Computed values

crystal & symmetry & system & functional & remark & result \\
\hline
cubic elemental silicon & Fd-3m & Mg substituting for Si at the Lomer dislocation, Burgers vector 1/2⟨110⟩, line along ⟨110⟩, glide plane (001), core structure: 5/7 ring, one defect per 15.4 Å of line & DFT-r2SCAN & the crystal between the cell's cores is strongly sheared & distance from Mg to its nearest atom (in the bulk, charge -1) 2.51 Å; Löwdin charge of Mg (in the bulk, charge -1) 1.37 e; Hirshfeld moment of Mg (in the bulk, charge -1) 0.10 μB \\
nonpolar orthorhombic Pbcn polymorph of Hf$_{0.5}$Zr$_{0.5}$O$_2$ at an Co cation fraction of 3.12% and a compensating O-vacancy site fraction of 1.56% & - & stress-free, one quasi-random Zr16Hf15CoO63 cell & r²SCAN+rVV10 & - & effective coordination number of O 2.9; mean bond length of O 2.085 Å \\
gaseous Te(SiMe3)F & - & name: fluoro(trimethylsilyl)tellurium & PBE0-D3(BJ)//ωB97X-D3(BJ) & not checked against measurements & vertical ionization energy 8.15 eV; adiabatic ionization energy 7.90 eV; vertical electron affinity 0.58 eV; adiabatic electron affinity (the anion is rearranged) 1.88 eV; anion vertical detachment energy (the anion is rearranged) 3.27 eV \\
a-HfO$_2$ with an OH site density of 6.7 sites/nm² & - & reaction O-H* + Hf(NMe2)4 → O-Hf(NMe2)3* + HNMe2 (Hf(NMe2)4 = tetrakis(dimethylamido)hafnium), 1.19 nm² cell, gas at 10 Pa & transition-state theory on ωB97M-V//r²SCAN+rVV10 & r2SCAN+rVV10 missed its lab check on sticking probabilities; a lower path may exist; includes a rearrangement of the surface; one patch of a glass that a learned potential made; with estimated vibrations & log10 of the net rate per site in s⁻¹, ignoring competing reactions (150 °C) 4.1; log10 of the net rate per site in s⁻¹, ignoring competing reactions (250 °C) 4.1; log10 of the net rate per site in s⁻¹, ignoring competing reactions (350 °C) 4.0; log10 of the net rate per site in s⁻¹, ignoring competing reactions (450 °C) 4.0 \\
bare W(110) & - & reaction Mo(cht)(CO)3 → Mo(cht)(CO)2* + CO* (Mo(cht)(CO)3 = tricarbonyl(cycloheptatriene)molybdenum) at a full inhibitor layer of acetic acid (bound by AcOH → C2H3O2* + ½ H2; 7.4 per nm²), 1.48 nm² cell, gas at 10 Pa & transition-state theory on r²SCAN+rVV10 & not checked against measurements; from a constrained structure, not a true saddle; with estimated vibrations & log10 of the prefactor of the reaction from the adsorbed state in s⁻¹ (250 °C) 9.7; log10 of the rate constant of the reaction from the adsorbed state in s⁻¹ (250 °C) -53.3 \\
interstitial H near the interface of nitrided SiO2 on 4H-SiC(11-20) & - & 5.3 Å into the 4H-SiC from interface 2, bonded to 1 C + 1 Si at charge +1, bonded to 4 Si at charge -1 & TASK & one site in one model; a metastable level in HSE06; the same calculation in HSE06 missed its lab check & transition level above valence band of 4H-SiC (+1/0) 2.24 eV \\
gas-phase reaction AsMe2(OiPr) → AsMe2 + OiPr & - & - & a collision-limit estimate on CCSD(T)//PBE0-D3(BJ) & not checked against measurements & log10 of an upper bound on the high-pressure rate constant in s⁻¹ (200 °C) -15.0; log10 of an upper bound on the high-pressure rate constant in s⁻¹ (300 °C) -9.0; log10 of an upper bound on the high-pressure rate constant in s⁻¹ (400 °C) -4.8 \\
monoclinic GaAl$_7$N$_8$ & Cm & Zr$_{\mathrm{Al}}$, an ordered alloy, on the 4b site with 4 N neighbours at a mean 1.89 Å & r²SCAN with HSE06 band edges & a further charge may be stable; this method missed its lab check & highest stable charge 1 e; lowest stable charge 0.00 e \\
gaseous PCl2(OEt) & - & name: dichloro(ethoxy)phosphine & ωB97M-V//ωB97X-D3(BJ) & - & Cl 3p share of the orbital emptied by vertical ionization 43 %; P 3p share of the orbital emptied by vertical ionization 29 %; P 3s share of the orbital emptied by vertical ionization 19 %; root-mean-square radius of the orbital emptied by vertical ionization 1.9 Å \\
amorphous In-Zn-O with In:Zn = 1:2 & - & In atom (neighbours O at 2.05, 2.13, 2.15, 2.15 and 2.20 Å; nearest metal Zn at 2.93 Å; 3.23 Å from the defect) at an O vacancy holding two H (charge +1; as two H on metals; the missing O was bonded to 1 In and 3 Zn; nearest metals Zn at 1.7 Å, In at 1.9 Å, Zn at 2.2 Å, Zn at 2.7 Å and In at 3.2 Å) & LAK on r²SCAN geometries & a learned potential made the glass; the isotropic part lacks core polarization; this form is never the stable one in HSE06 & isotropic ¹¹⁵In hyperfine coupling -27.2 MHz; principal ¹¹⁵In hyperfine value (smallest in size) -25.5 MHz; principal ¹¹⁵In hyperfine value (middle in size) -27.6 MHz; principal ¹¹⁵In hyperfine value (largest in size) -28.5 MHz \\
the aqueous cleavage of the Si-O bond of Si(CH3)2F-OSiH3 (a cluster model of a low-k organosilicate) by acid hydrolysis with H3O⁺ & - & 3 further explicit waters, etchant at 1 mol/L, associative path & ωB97M-V/C-PCM//B3LYP-D4 & this method missed its lab check; probably too high, as the hydronium must stay beside the bond & Gibbs energy barrier at 25 °C (largest rise from the reactants or any minimum reached first) 95.5 kJ/mol; log10 of the Eyring rate per bond in s⁻¹ (25 °C, 1 mol/L of etchant) -3.9 \\
the reaction CCHCHC(O)CHC* → CHCHC* + CCHCO* on Ru(10-15) & - & - & rev-vdW-DF2 & - & C-C distance in the transition state (breaking bond) 1.92 Å; magnitude of the transition state's imaginary frequency (rigid slab) 439 cm-1; net Bader charge on the adsorbate in the transition state -1.56 e; zero-point correction to the forward barrier -0.09 eV \\
BaZrO$_3$ perovskite & - & (001) film at -1% biaxial strain, space group I4/mcm & r²SCAN+rVV10 & not checked against measurements & mean bond length of Ba 2.932 Å; shortest bond of Ba 2.838 Å; effective coordination number of Ba 11.5; largest displacement of Ba from its ideal site 0.00 Å; mean bond length of Zr 2.092 Å; shortest bond of Zr 2.084 Å \\
N dangling bond (backed by two Si) with added H near the interface of SiO2 on Si3N4 & - & 4.4 Å into the amorphous Si3N4 from interface 1 & DFT-HSE06 & one site in one model & net spin moment (charge state 0) 0.00 μB \\
amorphous In-Ga-Zn oxide (In:Ga:Zn = 1:3:6) & - & Ga atom (bonded to 4 O; 3.83 Å from the defect) at interstitial H (charge -1; as a hydroxyl; nearest metals Zn at 2.4 Å, Zn at 2.4 Å, In at 2.6 Å, Zn at 2.7 Å and Zn at 2.7 Å) & HSE06 on r²SCAN geometries & such values missed their lab check; a learned potential made the glass; metals trap two of the electrons, and in HSE06 such forms are almost never as stable as charge +1 & quadrupole coupling C_Q of ⁷¹Ga 18.9 MHz \\
tetragonal copper dialuminide & I4/mcm & suspended (110)-oriented film, 0.99 nm in thickness,, 9 atomic layers, both faces Al-terminated and cut 1.35 Å above the next Al layer, with 4.9 O atoms/nm² adsorbed in an ordered layer on the top face & RPBE on rescaled r²SCAN geometries & - & density of states at the Fermi level (per atom of the conductor) 0.390 states/(eV atom) \\